First-principles data

GaAs (space group F-43m, #216), shear displacement of 1/2[1-10] across the (110) slip plane by PBEsol on r2SCAN geometries (remark: not checked against measurements) -> unstable stacking fault energy γ_usf with relaxation only normal to the slip plane 1419 mJ/m²
diamond cubic Si, fluorine interstitial adjacent to selenium on a lattice site (Fᵢ–Se_{Si}), charge +1, atom: Si with 3 Si at 2.35 to 2.36 Å and 1 Se at 2.41 Å, 2.4 Å from the defect by r2SCAN ΔSCF (remark: such values missed their lab check; one k-point can split like atoms by about 0.3 eV; the frozen core may make Si's shifts 10 to 20% too large) -> E_B(Si 2p) − E_B(Si 2p, perfect crystal) 0.87 eV, Si 2p initial-state CLS vs. defect-free bulk 0.95 eV, screening contribution to the Si 2p binding-energy shift with respect to the pristine crystal -0.08 eV
the reaction SiH2I* → SiH2* + I* on Si-terminated TaSi2(10-12) by r2SCAN+rVV10//rev-vdW-DF2 (remark: not checked against measurements; the surface itself rearranges) -> energy change of the surface reaction, each species adsorbed on its own -0.75 eV
clean (010)-oriented NiSi surface (Pnma convention, b shorter than a and c), surface Ni atom (bonded to H and 4 Si, and to Si of the adsorbate; 0.2 Å above the adsorbate-free surface's top heavy atom) beside intact adsorbed SiH2(NMe2)2, coverage 0.89 per nm² by r2SCAN on r2SCAN+rVV10 geometries (remark: the thin slab distorts; the surface is metastable, as it has a lower form) -> Ni Bader charge (ground state) -0.53 e, final-state Bader charge of Ni, including the core-hole charge -0.12 e
the gas-phase reaction GeMe3(CF3) → GeMe2(CF3) + Me by a collision-limit estimate on ωB97M-V//PBE0-D3(BJ) (remark: not checked against measurements) -> upper limit of log10 k∞ (k∞ in s⁻¹) at 200 °C -18.7, upper limit of log10 k∞ (k∞ in s⁻¹) at 300 °C -12.1, upper limit of log10 k∞ (k∞ in s⁻¹) at 400 °C -7.5
oxidative addition RhCl(CO)(g) + CH₃CH₂I(g) → Rh(C₂H₅)ClI(CO)(g) by PBE0-D3(BJ)//ωB97X-D3(BJ) (remark: the same calculation in ωB97M-V missed its lab check on activation energies; backside and radical paths weren't searched) -> enthalpy of the singlet transition state relative to the separated reactants at 298 K -40.6 kJ/mol
a-HfO₂ functionalized with OH at 6.7 groups/nm², surface Hf atom (bonded to 6 O, and to Cl of the adsorbate; 3.3 Å below the adsorbate-free surface's top heavy atom) beside intact adsorbed BCl3, coverage 0.84 per nm² by PBEsol ΔSCF on r2SCAN+rVV10 geometries (remark: its lab check passed, but had no case like this; one small patch, and a learned potential made the glass; a bond of the surface opens; less sure for a transition metal in a compound) -> Hf 4f7/2 chemical shift referenced to the substrate's own Hf 4f7/2 line 0.34 eV
MgO (space group Fm-3m), in shear on (110) along [1-10], other stresses relaxed by r²SCAN (remark: past the first instability in r2SCAN) -> stiffness of the softest long-wavelength acoustic mode at a shear strain of 17.5% 38.1 GPa, stiffness of the softest long-wavelength acoustic mode at a shear strain of 21% 21.9 GPa
Ta3N5 (space group Cmcm), As on Ta's site, on the 8f site with 6 N neighbours at a mean 2.09 Å by r²SCAN -> arsenic Bader net charge at a total defect charge of +4 2.35 e, arsenic Bader net charge at a total defect charge of 0 2.25 e, arsenic Bader net charge at a total defect charge of -2 1.63 e
reaction OH* → H* + O* on Co/Si-terminated CoSi(100) precovered with 15.4 Si per nm², 1.17 nm² cell by rev-vdW-DF2 (remark: the barrier may be too high, as the path starts above the reactants' lowest state; the surface itself rearranges) -> O-H bond length in the transition state (breaking bond) 1.23 angstrom, modulus of the imaginary harmonic frequency of the transition structure on a rigid slab 1279 cm⁻¹, net Bader charge of the adsorbate at the transition state -1.25 e, ZPE(TS) − ZPE(reactant state) -0.15 eV
aqueous reaction Si(NH₂)₂NH(SiH₂NH)₂ (ring cluster model of silicon nitride) + HF with Si–N cleavage at Si(NH₂)₂-NH, 3 further explicit waters, etchant at 1 mol/L, associative path by PBE0-D3(BJ)/SMD//B3LYP-D4 (remark: this method missed its lab check; in ωB97M-V/SMD it lies below a neighboring minimum, so is no barrier from that side) -> ΔG of TS2 vs. separated reactants (H transfer, 25 °C) 3.4 kJ/mol, ΔG(TS4) vs. separated reactants (Si–N cleavage, 25 °C) -6.9 kJ/mol
amorphous oxide with a metal composition of In:Ga:Zn = 2:1:2, O atom (bonded to 1 In and 2 Zn; 2.90 Å from the defect) at interstitial H (charge -1; as H on metal; nearest metals Zn at 1.8 Å, In at 1.9 Å, Zn at 2.4 Å, In at 3.3 Å and Zn at 3.4 Å) by r²SCAN (remark: such values missed their lab check; a learned potential made the glass; usually not the lowest form at this charge) -> ¹⁷O NMR quadrupolar coupling parameter C_Q -4.04 MHz, EFG asymmetry parameter η 0.61
CH₃OH* + O* → CH₃O* + OH* step on the (10-11) surface of Ru by rev-vdW-DF2 (remark: this method missed its lab check) -> ΔE‡ from the separately adsorbed reactants 0.27 eV
rutile polymorph of TiO₂, (111) film strained 50% of the way to the lattice of RuO2, space group C2/m, the ideal rutile cell's axes a ≤ b by PBEsol on r2SCAN+rVV10 geometries (remark: this method missed its lab check; its symmetry isn't settled) -> optical dielectric constant ε_opt (E ∥ a) 7.38, optical dielectric constant along the b axis 7.38, high-frequency relative permittivity parallel to the c axis 8.74
antipolar orthorhombic (Pbca) Hf0.5Zr0.5O2 with La on 6.25% of the cation sites, Ga on 6.25% of the cation sites and compensating vacancies on 3.12% of the O sites, stress-free, one quasi-random Hf14Zr14La2Ga2O62 cell by r2SCAN+rVV10 (remark: not checked against measurements) -> ΔE vs. Pca2_1 -3.6 meV per formula unit
α-quartz GeO2 (space group P3121), W on Ge's site, in the growth that favours it most, with chemical potentials relative to the elements of -1.38 eV for W and 0 eV for Ge by r2SCAN with HSE06 band edges (remark: not checked against measurements) -> ΔE_f(q = +2) with the Fermi energy at the VBM -5.26 eV, ΔE_f(q = +1) with the Fermi energy at the VBM -1.92 eV, ΔE_f(q = 0) with the Fermi energy at the VBM 2.91 eV, E_form (E_F at midgap) 0.23 eV
V_N defect in the TiN(001)–a-ZrO₂–TiN(001) sandwich, in the electrode's outer plane at interface 1, at a site bonded to 5 Ti, 8.6×10¹³ per cm² by r²SCAN (remark: one site in one model; not checked against measurements) -> defect formation energy for electrons exchanged with the electrode Fermi level, with respect to N₂ molecules 3.05 eV
bcc Mo(110) / 44.3 O atoms per nm² / bcc W(110) junction, listed from the bottom up, strained by up to 0.3%, close-packed rows parallel by r2SCAN + Landauer transport (remark: this method missed its lab check on sharp joins of pure metals; an idealized interface; a lower structure may exist) -> spin-up specific resistance 27.3 fΩ m², AR_↓ 208 fΩ m²
amorphous In-Ga-Zn oxide (In:Ga:Zn = 1:4:1), Ga atom (with a share of the trapped electrons; neighbours O at 1.89, 1.97 and 1.99 Å; nearest metal Zn at 2.37 Å; 2.51 Å from the defect) at interstitial H (charge -1; as a hydroxyl; nearest metals Ga at 2.4 Å, Ga at 2.4 Å, Ga at 2.4 Å, Ga at 2.5 Å and Ga at 2.8 Å) by r²SCAN (remark: such values missed their lab check; a learned potential made the glass; it may ionize in a larger cell; metals trap two of the electrons, and in HSE06 such forms are almost never as stable as charge +1) -> nuclear quadrupole coupling constant C_Q of ⁷¹Ga -28.6 MHz, EFG asymmetry parameter η 0.18
amorphous oxide with a metal composition of In:Ga:Zn = 4:2:3, O atom (bonded to 1 In, 1 Ga and 2 Zn at 1.84 to 2.27 Å), defect-free, quenched sample 5 by HSE06 on r2SCAN geometries (remark: such values missed their lab check; a learned potential made the glass) -> ¹⁷O NMR quadrupolar coupling parameter C_Q -4.62 MHz
interstitial hydrogen in amorphous indium gallium oxide (In:Ga = 1:1), 180-atom sample no. 8, Fermi level at the conduction band minimum, against ½H2 by HISS (remark: a learned potential made the glass; not checked against measurements) -> minimum formation energy among the sites for charge +1 -0.86 eV, minimum E_form over sites (q = -1, non-hydride structures omitted at q = -1) 0.81 eV, E_form at the most stable site (OH beside 2 trapped e⁻, q = -1) 0.54 eV
intermediate in the aqueous cleavage of the Si-Cl bond of SiCl2(OH)-Cl by HF2⁻, 3 further explicit waters, etchant at 1 mol/L, associative path; at this point: adduct by B3LYP-D4/C-PCM -> Si–Cl distance to the leaving group 2.338 angstrom, length of the new Si-F bond 1.622 angstrom, angle θ between the newly formed bond and the bond to the leaving group (LG) 86 °
InGaZnO₄ (space group P2/m, #10), oxygen divacancy (VO–VO), Ga and Zn ordered in rows, charge 0, on the O site with 2 Ga at 1.88 to 2.15 Å and 2 Zn at 1.97 Å, atom: O with 2 Ga at 1.92 to 1.95 Å and 2 Zn at 2.03 to 2.25 Å, 2.6 Å from the defect by r²SCAN (remark: the vacancy's electrons may be shared out unevenly) -> net Bader charge on O in the ground state -1.29 e, O Bader charge variation ΔQ with respect to the perfect lattice 0.01 e
sinoite (Si₂ON₂), platinum at the silicon position (PtSi), with the pure elements as reservoirs by rev-vdW-DF2 with HSE06 band edges (remark: not converged with the cell's size; not checked against measurements) -> E_form (E_F at midgap) 8.32 eV, favoured charge state with the Fermi energy at the middle of the band gap -1 e